{"formula": "gas-phase protolysis Pt(CH3)3Cp + CH3CH2OH → Pt(CH3CH2O)(CH3)2Cp + CH4", "xc": "ωB97X-D3(BJ)", "Pt-O bond length in the first product (bond formed by the reaction) [Å]": 1.99, "Mayer bond order of the new Pt-O bond in the first product": 0.72, "Hirshfeld atomic charge of platinum in product 1 [e]": 0.55, "newly formed H–C bond distance in product 2 [Å]": 1.10, "Mayer bond index for the H-C bond formed in the second product": 1.00}